First-principles data

| compound | system | theory | remark | result |
|---|---|---|---|---|
| one Cu atom on substrate-free monolayer 1H-MoSe2 with a Mo-centred vacancy complex that includes all six Se neighbours, three from each face | at its adsorption site | r2SCAN+rVV10 | - | electrons lost by Cu according to Bader charge analysis -0.10 e; closest Cu–Mo distance 2.94 Å |
| gaseous [MnCl2]2 | - | ωB97M(2)//PBE0-D3(BJ) | a ground state's spin is unsure | energy of the undecet relative to the singlet 5.7 kJ/mol |
| clean Al(111) | O atom (bonded to Mo, and to Al of the surface; one of 2 alike) of intact adsorbed MoO2Cl2, 0.91 nm⁻² coverage | r2SCAN+rVV10 | partly dissociated, with a bond stretched by over 18%; at best metastable, as a reacted form is lower | d(O–Mo) 1.86 Å; bond length between adsorbate O and surface Al 1.79 Å; vertical position with respect to the top non-H surface atom prior to adsorption 2.1 Å |
| gas-phase reaction YCl3(NH3) → YCl3 + NH3 | - | PBE0-D3(BJ) | - | Y-N bond length to the leaving ligand in the reactant 2.421 Å; total WMBO to the leaving ligand 0.42; reciprocal of the compliance constant of the bond that breaks 94 N/m; q_Bader(leaving ligand) in the reactant 0.09 e; vertical electronic dissociation energy (unrelaxed fragments) 153 kJ mol⁻¹ |